[AM05] wurtzite CdS in P63mc: shear modulus (Hill average) = 16.77 GPa, Young's modulus (Hill average) = 45.78 GPa, elastic constant C11 = 81.36 GPa, elastic constant C12 = 48.32 GPa, elastic constant C13 = 40.45 GPa [lab value: shear modulus 15 GPa (hexagonal, polycrystal, 293 K), Young's modulus 42 GPa (hexagonal, 293 K, polycrystal average from single-crystal data), C11 84.31 GPa (hexagonal, single crystal, 298 K), C12 50.4 GPa (single crystal, 298 K), C13 47.3 GPa (greenockite, single crystal, 298 K)]
[PBE] Zn2STe in R3m: shear modulus (Hill average) = 25.38 GPa, Young's modulus (Hill average) = 65.58 GPa, elastic constant C11 = 90.05 GPa, elastic constant C12 = 34.07 GPa, elastic constant C13 = 30.41 GPa
[PET-OMAD-S (machine-learned potential)] YAlN2 in P3m1: shear modulus (Hill average) = 28.29 GPa, Young's modulus (Hill average) = 79.28 GPa, elastic constant C11 = 191.8 GPa, elastic constant C12 = 89.74 GPa, elastic constant C13 = 111.7 GPa, elastic constant C33 = 194.7 GPa
[optB88-vdW] In3PAs2 in I-4m2 (remark: doubtful): shear modulus (Hill average) = 23.03 GPa, Young's modulus (Hill average) = 60.09 GPa, elastic constant C11 = 86.56 GPa, elastic constant C12 = 26.37 GPa, elastic constant C13 = 40.90 GPa, elastic constant C33 = 71.70 GPa